Formula & Space group & Theory & Remark & N(E) within ~0.2 eV of E$_{F}$ [states/eV per atom] \\
\hline
YPdCd & P-62m & PBEsol & - & 0.727 \\
Al2 Ce1 Pt2 & P4/nmm, tetragonal & r²SCAN & doubtful & 1.233 \\